DFT results

At the r²SCAN level, an Mo atom dissolved interstitially in amorphous Si4O5N2 (q = +3 e, Fermi level in mid-gap, arithmetic mean over the global-minimum sites of the cells) (remark: not checked against measurements; a learned potential made the glass) shows a solution energy (against bulk Mo) of 7.07 eV and a solution energy (against a free Mo atom) of 1.46 eV. At the r²SCAN+rVV10 on r²SCAN geometries level, one extra Co atom in 7% F fluorosilicate glass (SiOF) (q = -1 e, Fermi level in mid-gap, arithmetic mean over the global-minimum sites of the cells) (remark: not checked against measurements; the glass is a bond-switching model) shows a solution energy (against bulk Co) of 5.09 eV and a solution energy (against a free Co atom) of 0.20 eV. At the RPBE on rescaled r²SCAN geometries level, F trapped at a vacancy of Co in CoAl (Pm-3m) (F next to 1 Co and 4 Al, including the vacancy's formation, F taken from F2 gas, removed Co referred to the pure element) (remark: not checked against measurements; run without spin, though r2SCAN would give the crystal moments) shows a solution energy (without zero-point energy) of -0.09 eV and a solution energy (with zero-point energy from r2SCAN) of -0.08 eV. According to r²SCAN, one excess Al atom in organosilicate low-k dielectric (SiCOH) with 1/4 of bridges as CH2 (q = +1 e, Fermi level in mid-gap, arithmetic mean over the global-minimum sites of the cells) (remark: not checked against measurements; the glass is a bond-switching model) has a solution energy (against bulk Al) of 0.95 eV and a solution energy (against a free Al atom) of -2.63 eV. According to optB86b-vdW on r²SCAN geometries, Ni replacing Mo (NiMo) in Mo2C (Pbcn, No. 60) (rich limits from the elemental reference phases or the onset of spontaneous vacancy formation, neglecting secondary compound phases) (remark: not checked against measurements) has a solution energy (Mo-rich, Ni from bulk Ni) of 1.13 eV and a solution energy (C-rich, Ni from bulk Ni) of 0.85 eV. According to PBEsol on rescaled r²SCAN geometries, N trapped at a vacancy of Al in RhAl (Pm-3m) (N next to 4 Al and 1 Rh, one Rh atom moved from its own site to a site of Al, including the vacancy's formation, N taken from NH3 with release of H2, removed Al referred to the pure element) (remark: not checked against measurements) has a solution energy (without zero-point energy) of 5.75 eV and a solution energy (with zero-point energy from r2SCAN) of 5.34 eV. According to r²SCAN+rVV10 on r²SCAN geometries, Cu_i in a-C:H with 36 at.% H (q = -1 e, Fermi level in mid-gap, arithmetic mean over the global-minimum sites of the cells) (remark: not checked against measurements; the glass is a bond-switching model; the glass settled further in some cells) has a solution energy (against bulk Cu) of 2.60 eV and a solution energy (against a free Cu atom) of -1.53 eV. According to r²SCAN, C trapped at a vacancy of Al in Ni2Al3 (P-3m1) (the lowest of the inequivalent Al sites, C next to 4 Ni and 1 Al, including the vacancy's formation, C taken from CH4 with release of H2, removed Al referred to the pure element) (remark: not checked against measurements) has a solution energy (without zero-point energy) of 5.84 eV and a solution energy (with zero-point energy) of 5.23 eV.